{"compound": "RbMgCrCl6", "space_group": "P312", "method": "PET-OMat-S (machine-learned potential)", "C44 [GPa]": 6.54, "Poisson's ratio (Voigt–Reuss–Hill average)": 0.293, "aggregate compressional wave velocity VP [km/s]": 3.528, "transverse wave speed cT in a polycrystalline solid [km/s]": 1.910, "θD from elastic constants [K]": 206.3}
{"compound": "Rb2PtC6N6", "space_group": "P-31m", "method": "PBEsol", "volume per atom [Å^3/atom]": 23.2}